DFT results

monoclinic Br3 Fr2 I2 Li3 in C2/m | HSE06 | calculated band gap 4.99 eV